r²SCAN run on SnPd2Th2 (Immm, No. 71) finished: magnetic moment per atom = 0.0 Bohr magnetons per atom
GGA-PBE run on cesium hexafluorobromate (R-3m, No. 166) finished: computed E_g^dir = 4.03 eV
r2SCAN+U run on Cs2MnFeO4 (I-4) finished: ΔE_f = -1.8 eV atom⁻¹
PBE0 run on CaYbO2 (R-3m) finished: ΔE_f = -2.9 eV atom⁻¹
r2SCAN+U run on MnCrO5P (C2/c, No. 15) finished: maximum local magnetic moment = 4.19 μ_B, saturation magnetization = 0.26 T, energy of the lowest non-ferromagnetic order relative to the ferromagnetic state = -87 meV per magnetic atom
r²SCAN run on KCrH3 (Pm-3m) finished: cell volume per atom = 12 Å3/atom
r2SCAN+rVV10 run on CsAs4O6Cl (R-3m, No. 166) finished: ΔE_f = -1.4 eV atom⁻¹
HSE run on KBaBi (F-43m) finished: computed E_g^dir = 1.80 eV